Calculated properties

wurtzite aluminum nitride, zirconium–carbon defect pair (Zr_Al–C_N), charge -1, spin 1/2, about Cs symmetry, nucleus: Al with 4 N at 1.84 to 1.90 Å, 3.22 Å from the atom with the most spin, mean of 2 alike / DD-PBE0 on HSE06 geometries / quadrupole coupling constant CQ(²⁷Al) -2.85 MHz / ∫(ρ↑ − ρ↓) dV over the atom's Voronoi cell 0.011 electrons